Computed values

* ordered Cd<sub>0.75</sub>Zn<sub>0.25</sub>I<sub>2</sub>, two-dimensional (2D) nanosheet: RPBE valence band maximum below the vacuum level 5.99 eV
* Mg2SnBr6, sheet, +0.8% biaxial strain in its plane: GGA-PBEsol valence band maximum below the vacuum level 6.30 eV